Simulation summary

At the MACE-MPA-0+D3(BJ) (machine-learned potential) level, orthorhombic TiSi3O8 (Immm, orthorhombic) shows an enthalpy of mixing ΔH_mix from the P42/mnm end members TiO2 and SiO2 of 43.09 meV atom⁻¹.